DFT results

Formula & Symmetry & Method & Remark & top zone-centre optical mode [1/cm] \\
\hline
InN$_3$ScY & Imm2 & MACE-MPA-0 (machine-learned potential) & without LO-TO splitting & 508 \\
BaO$_9$Ru$_3$Sr$_2$ & Cmmm & SevenNet-l3i5 (machine-learned potential) & without LO-TO splitting & 564 \\